DFT results

formula & case & theory & remark & C_Q(¹⁷O) [MHz] & EFG tensor asymmetry \\
\hline
a-InGaZnO$_4$ (low density, 4.75 g/cc) & O atom (bonded to 1 In and 2 Zn; 3.51 Å from the defect) at an O vacancy (charge +2; the missing O was bonded to 2 In and 1 Zn; nearest metals Zn at 2.4 Å, Zn at 2.8 Å, In at 2.9 Å, Ga at 3.9 Å and Zn at 4.0 Å) & r²SCAN & such values missed their lab check; a learned potential made the glass; includes a lasting rearrangement of the glass & 4.78 & 0.69 \\